DFT results

[r²SCAN and HSE06] rhombohedral PdPtF₆ (R-3, No. 148): low-frequency dielectric constant = 5.0
[r²SCAN] tetragonal niobium(III) nitride (I4₁md, No. 109): low-frequency dielectric constant = 25.1
[r²SCAN] LiAg3O2 (Ibam): low-frequency dielectric constant = 9.6
[r²SCAN+U] SrNiTeO6 (P312): low-frequency dielectric constant = 9.9